Simulation summary

When a dilute Al dopant in Hf2NbC2 (C2/c) is calculated with DFT (r2SCAN), the E_sol(Al_C) is 3.55 eV, the enthalpy of solution of Al substituting for C at the solubility limit is 4.60 eV and the volume change per Al atom substituting for C is 12.7 Å3.